First-principles data

We ran PBEsol on perovskite SrTiO3 with 6 Ba for Sr and 6 Zr for Ti in 8 formula units (one quasi-random cell, stress-free, space group Cm, pseudocubic axes a ≤ b ≤ c, single domain at 0 K and fixed strain) (remark: not checked against measurements; the cell is polar, so this may be a frozen ferroelectric's response; omits the quantum motion that keeps real SrTiO3 non-polar) and found that its effective k value along b over ±1 MV/cm is 84.4, its change in b-axis polarization from 0 to 1 MV/cm, for the stiffer sign of the field is 6.64 μC/cm², its Wst (1 MV/cm, E ∥ b, stiffer sense) is 3.09 J/cm³, its induced polarization along b at 1 MV/cm for the field polarity with the larger response is 8.13 μC/cm² and its Wst (1 MV/cm, E ∥ b, softer sense) is 3.97 J/cm³.